First-principles data

[PBEsol+SOC] Fe5Si3 (space group Im-3m), Mn substitutional on Fe (Mn_Fe) (next to 8 Fe), 5% Mn doping: electronic DOS in a window of about ±0.4 eV centered on the Fermi energy = 0.571 states/eV per atom, total spin magnetic moment of the cell = 14.54 Bohr magnetons, largest on-site spin moment = 2.472 Bohr magnetons, magnitude of the largest atomic orbital magnetic moment = 0.050 Bohr magnetons
[AM05] Al2O3 (space group Pbcn), Pb substitutional on Al (Pb_Al), 1-in-16 replacement (remark: doubtful: it includes the strain energy of another functional's geometry): substitution energy = 7.94 eV
[r2SCAN+SOC] Al7NiRu6 (space group R-3), Ge substitutional on Al (Ge_Al) (next to 1 Ni and 7 Ru), 1-in-14 replacement (remark: doubtful: it includes the strain energy of another functional's geometry): substitution energy = 0.58 eV
[optPBE-vdW] Ba2F6Mg (1 0 0) surface (space group I4/mmm), film thickness 4.0 Å: ionization potential = 8.23 eV
[r²SCAN] Cd3S2Te6Zn5 (space group Cm), neutral missing Cd atom (v_Cd) (next to 4 Te), pure-element reservoirs, 32-atom supercell (remark: doubtful): formation energy E_f = 2.23 eV
[OFR2] BaH4Ti (space group R-3m), neutral missing Ba atom (v_Ba), pure-element reservoirs, 42-atom supercell (remark: doubtful: it includes the strain energy of another functional's geometry): formation energy E_f = -2.72 eV
[PET-MAD-S 1.6 (machine-learned potential)] Al5As6In (space group Pm): incompressibility = 65 GPa
[PBEsol] AlRu4Ta2Ti (1 1 0) surface (space group P4/mmm), film thickness 4.4 Å: electronic DOS in a window of about ±0.2 eV centered on the Fermi energy = 0.736 states/eV per atom
[PBEsol+U+D3(BJ)] GdPtP, (11-20) film, about 10 Å thick, with Y for the outermost Gd: electronic DOS in a window of about ±0.2 eV centered on the Fermi energy = 0.362 states/eV per atom, spin polarization P close to the Fermi level = -1.33 %, largest on-site spin moment = 7.103 Bohr magnetons
[PET-OMat-S (machine-learned potential)] Ag5Au (space group P-62m), Zn substitutional on Ag (Zn_Ag) (next to 9 Ag and 3 Au), 1-in-30 replacement: substitution energy = -0.22 eV
[PET-OMat-S (machine-learned potential)] Ir3PtSi4Zr2 (space group C222), Ti substitutional on Zr (Ti_Zr), 1-in-6 replacement: substitution energy = 1.13 eV
[HSE06] O2S2SnSr2 (0 1 0) surface (space group C2/m), film thickness 5.7 Å: ionization potential = 4.44 eV
[r2SCAN+D4] BaAg10Zn2 (space group P-1), neutral Ag vacancy (site 5 of 6), 26-atom cell: electronic DOS in a window of about ±0.4 eV centered on the Fermi energy = 0.317 states/eV per atom
[r²SCAN] F6KRh (space group R-3m): largest on-site spin moment = 1.258 Bohr magnetons
[PBEsol] ScAlO3 perovskite (space group Pnma), As substituting for Sc, 1 in 8: theoretical largest E_g near the Fermi energy = 3.985 eV, theoretical energy of the lowest unoccupied state relative to the highest occupied state = 3.985 eV
[HSE06] Ga2S4Zn (space group P-42m), P substitutional on S (P_S), 1-in-16 replacement: unit-cell edge length a = 5.211 Å, cell length c = 5.463 Å, mean distance between the dopant and its 3 nearest neighbours = 2.340 Å, lattice volume change on a per-atom basis = 0.892 %
[PBEsol] Se2SmTl (space group R-3m): unit-cell edge length a = 4.238 Å, cell length c = 22.21 Å, ρ = 7.395 g/cm³, avg. NN distance r_NN = 2.992 Å, shortest interatomic distance d_min = 2.908 Å; vs experiment: a = 4.27, c = 23.1 Å (α-NaFeO2 type); Se2SmTl (monoclinic): density 6.94 g/cm³ (X-ray)
[MS1] K4AuCuAsP (space group Cm): conduction-band effective mass = 0.37 m₀
[PBEsol] HfIrMnRh (1 1 0) surface (space group F-43m), film thickness 8.9 Å: electronic DOS in a window of about ±0.2 eV centered on the Fermi energy = 0.611 states/eV per atom, spin polarization P close to the Fermi level = 7.08 %, largest on-site spin moment = 3.898 Bohr magnetons
[HSE06] In2AlAsSb2 (space group P1): median of the energy distribution of optical transitions = 3.805 eV
[PBEsol] MgSc3SnZr3 (space group Pm): longitudinal sound velocity v_l (polycrystalline) = 5.042 km s⁻¹, aggregate shear-wave velocity V_S = 2.784 km s⁻¹, Debye characteristic temperature from elastic data = 330.0 K
[r2SCAN+rVV10] MoSeTe7W3 (space group P3m1), neutral missing W atom (v_W) (site 2 of 3), supercell size: 36 atoms (remark: doubtful): total spin magnetic moment of the cell = 0.459 Bohr magnetons, largest on-site spin moment = 0.136 Bohr magnetons
[GAM] MgO8W2Zn (space group P2) (remark: doubtful: it includes the strain energy of another functional's geometry): formation energy referenced to the P2/c phases of ZnWO4 and MgWO4 = -0.066 meV per atom
[HSEsol] epsilon-Co3N, B substitutional on N (B_N), 1-in-6 replacement: total spin magnetic moment of the cell = 31.98 Bohr magnetons, largest on-site spin moment = 1.857 Bohr magnetons
[r²SCAN] MoNbP3Ta (0 1 0) surface (space group Cm), film thickness 8.2 Å: avg. NN distance r_NN = 2.444 Å, film thickness t from the outermost nuclear positions = 6.731 Å, shortest interatomic distance d_min = 2.371 Å
[optB86b-vdW] CdMg2O4Zn (space group I-42m): m_h* (harmonic average over directions) = 0.733 m₀
[r2SCAN+rVV10] AgCo2F8Ni (0 1 0) surface (space group Cmmm), film thickness 10.2 Å (remark: not the ground state): net spin moment = 0.75 Bohr magnetons per atom
[PET-OMAD-S (machine-learned potential)] HfTa4C5 (space group I4/m), (001) surface, 6.7 Å film: surface energy = 1.73 J m-2
[r²SCAN] Ag2Bi2Cs3Rb (space group Pm), neutral missing Bi atom (v_Bi) (site 2 of 2), supercell size: 32 atoms: total spin magnetic moment of the cell = 1 Bohr magnetons, largest on-site spin moment = 0.047 Bohr magnetons
[HSE06] cubic HgTe (space group F-43m): theoretical energy of the lowest unoccupied state relative to the highest occupied state = 0.169 eV
[PBEsol+DMFT] HfMoSi4 (1 1 0) surface (space group P4/mmm), film thickness 4.5 Å: largest paramagnetic-state d-shell local moment at long times = 0.134 Bohr magnetons, largest equal-time local magnetic moment of any d shell = 1.738 Bohr magnetons, QP mass enhancement = 1.042
[r2SCAN+rVV10] PbS2Sn (space group P21/c), Al substitutional on Pb (Al_Pb), 1-in-8 replacement: total spin magnetic moment of the cell = 1 Bohr magnetons, largest on-site spin moment = 0.225 Bohr magnetons